| crystal | space group | case | method | result |
|---|---|---|---|---|
| Cs4HClBr2 | P2/m | Te substituting for Cl (TeCl), 1 out of 4 | r2SCAN | total spin moment per cell 1 μB |
| wurtzite-stannite ZnCu2SiSe4 | - | Bi substituting for Se (BiSe) (site 3 of 3), 1 out of 16 | PBEsol+D3(BJ) | total spin moment per cell 0.939 μB; max. atomic spin moment ms 0.139 μB |